Simulation summary

| Compound | Symmetry | System | Theory | Remark | IP [eV] |
|---|---|---|---|---|---|
| (010)-oriented tellurium dioxide surface | Fdd2 | slab thickness = 7.9 Å | PBEsol | - | 6.18 |
| (100)-oriented MgK₂GeS₄ surface | C2 | slab thickness = 10.6 Å | HSE06 | - | 6.33 |
| (101̄0)-oriented ZnMgSSe surface | P6₃mc | slab thickness = 6.9 Å | HLE16 | - | 7.27 |
| Ca3CrN3 | Cmcm | (001) surface, 5.0 Å film | HSE06 | - | 3.48 |
| (100)-oriented Zn₃Cd₂S₄Se surface | Imm2 | slab thickness = 7.9 Å | HISS | - | 6.85 |
| Sr2Bi2O2Te3 | C2/m | (010) surface, 4.2 Å film | vdW-DF2 | - | 5.14 |
| (010)-oriented AlIn₂As₂Sb surface | Cm | slab thickness = 6.5 Å | HSE06 | - | 5.28 |
| KRhF6 | R-3 | (11-20) surface, 3.7 Å film | r2SCAN | - | 8.00 |
| (100)-oriented lithium zinc phosphate surface | I4̄ | slab thickness = 7.1 Å | PBEsol | - | 7.68 |
| (112̄0)-oriented GaIn₄As₃Sb₂ surface | R3m | slab thickness = 8.7 Å | HSE12+SOC | - | 5.16 |
| Ga2TeS | - | sheet | LDA | - | 5.73 |
| H2P2ZrO6 | P-3 | sheet, 2 layers | TASK | - | 7.24 |
| At₂Br | - | iodine replacing bromine (IBr) in a sheet, sublattice concentration 1/12 | PBEsol | doubtful | 5.75 |
| (112̄0)-oriented CuAuBa₂As₂ surface | P6̄m2 | slab thickness = 8.8 Å | PBEsol | - | 3.37 |
| Sn2Te5 | C2/m | (010) surface, 8.6 Å film | r2SCAN | - | 4.90 |
| (110)-oriented NiY₂F₈ surface | C2/m | slab thickness = 11.0 Å | HSE06 | - | 7.81 |
| (010)-oriented Zn₂SrK₂S₄ surface | C2/m | slab thickness = 4.0 Å | HSE06 | - | 5.18 |
| (010)-oriented KRbSe₅ surface | Cm | slab thickness = 8.4 Å | r²SCAN+D3(BJ) | - | 4.48 |
| manganese bromide | P6₃mc | free-standing 2D crystal, 2-layer slab | LDA | - | 5.99 |
| (112̄0)-oriented In₅NAs₃Sb surface | R3m | slab thickness = 6.3 Å | HSE06 | - | 5.37 |
| MoW₃S₄Te₄ | Cm | free-standing 2D crystal, 1 layer thick | HISS | - | 5.53 |
| PdAg₂F₄ | - | (010)-oriented film, roughly 9 angstroms thick, using the ordered phase's crystallographic axes, outermost fluorine atoms replaced by hydrogen | PBEsol | - | 5.67 |
| germania | - | (001)-oriented film, thickness ~10 Å, Se replacing the outermost O atoms | HSE06 | - | 7.20 |
| Y2O2BrI | P4mm | sheet, 2 layers | r²SCAN+D3(BJ) | - | 6.50 |